Computed values

Compound, Space group, Case, Functional, Lowest optical phonon at the zone centre (negative if imaginary) [cm⁻¹]
NaTlSe2, R3m, -, PBEsol, 61.14
Lu4Cu4O4SSe3, P4mm, -, r2SCAN, 42.79
AlGa2NAs2, Imm2, "+2.25% uniaxial strain along [100], other dimensions held", GAM, 73.41
ε-Cu3Sn, Pmmn, -3.6% biaxial strain in the (010) plane, MACE-MPA-0 (machine-learned potential), 94.32
SrAg5, F-43m, -, PBEsol, 52.22
Co2B, I4/mcm, +1.6% biaxial strain in the (001) plane, r2SCAN, 167.7
Zn2Hg4Se5Te, P3m1, +1% biaxial strain in the (10-10) plane, r2SCAN, 17.00
TiZrTaSe6, P3m1, -, rVV10, 21.35
CdY3N, Pm-3m, -, HSEsol, 104.3
TaSi5C6, P3m1, -, PET-OMAD-S (machine-learned potential), 59.55
Hf2Si, I4/mcm, +1.2% biaxial strain in the (001) plane, r2SCAN, 108.2
K2PdS2, Immm, -, PBEsol, 87.62